We ran r2SCAN+rVV10 on C5H5BF4KNO (Pbcm) and found that its field gradient Vzz (N) is -8.53 ×10²¹ V/m², its field gradient's asymmetry (N) is 0.24, its quadrupole coupling size (N) is 4.21 MHz and its highest NQR line (N) is 3.42 MHz.